DFT results

| formula | symmetry | case | theory | energy relative to the unstrained cell [meV/atom] | mean in-plane stress, positive in tension [GPa] |
|---|---|---|---|---|---|
| Cs2Ge2Cl3Br3 | Cm | -1.2% biaxial strain in the (001) plane | SevenNet-0 (machine-learned potential) | 0.558 | -0.194 |